{"formula": "bare (111)-oriented rhodium surface", "case": "surface Rh atom (bonded to 9 Rh, and to Cl of the adsorbate; level with the adsorbate-free surface's top heavy atom; one of 3 alike) beside reacted SiCl2 (split into ClSi (on Rh) and Cl (on Rh)), surface coverage 1.01 nm⁻²", "xc": "r2SCAN on r2SCAN+rVV10 geometries", "remark": "other products may be lower", "ground-state Bader charge of Rh [e]": 0.07, "Bader charge on Rh in the core-hole state, including the charge of the hole [e]": -0.06, "highest minus lowest initial-state Rh 3d5/2 core-level shift (CLS) among like atoms [eV]": 0.07}